With r2SCAN meta-GGA, we obtain for P trapped at a vacancy of Zr in ZrSi2 (Cmcm) (P next to 2 Si and 5 Zr, one Si atom moved from its own site to a site of Zr) a vibrational energy ħω of P in the fixed host (lowest of three modes) of 32 meV, a vibrational energy ħω of P in the fixed host (middle of three modes) of 36 meV and a vibrational energy ħω of P in the fixed host (highest of three modes) of 39 meV.
Calculations on P_i diffusion in PtAl2 (Fm-3m) (at rest P takes a site of Pt and pushes that atom out, at the highest saddle for diffusion in three dimensions, P next to 4 Al and 3 Pt, host Al displaced off the lattice sites) with r2SCAN meta-GGA yield a vibrational energy ħω of P in the fixed host (lower of two modes across the path) of 35 meV and a vibrational energy ħω of P in the fixed host (higher of two modes across the path) of 43 meV.
Calculations on the V_Al–P complex in TiAlN2 (I41/amd) (P next to 3 N, one Ti atom moved from its own site to a site of Al) with r2SCAN meta-GGA yield a vibrational energy ħω of P in the fixed host (lowest of three modes) of 45 meV, a vibrational energy ħω of P in the fixed host (middle of three modes) of 49 meV and a vibrational energy ħω of P in the fixed host (highest of three modes) of 51 meV.